We ran CCSD(T)//ωB97X-D3(BJ) on the appearance of Cl⁺ from gaseous MoHCl2 under electron impact (co-products: MoHCl + 2 e⁻) (remark: not checked against measurements) and found that its thermochemical onset at 0 K is 16.82 eV.